First-principles data

PBE0-D3(BJ) gives the gas-phase reaction Ni(CO)3(PH3) → Ni(CO)2(PH3) + CO a Ni-C distance to the leaving ligand in the reactant of 1.788 Å, a total Wiberg-Mayer bond order to the leaving ligand of 0.65, a relaxed force constant of the bond that breaks of 245 N/m, a Bader charge on the leaving ligand in the reactant of -0.17 e and an electronic dissociation energy to unrelaxed fragments of 178 kJ/mol.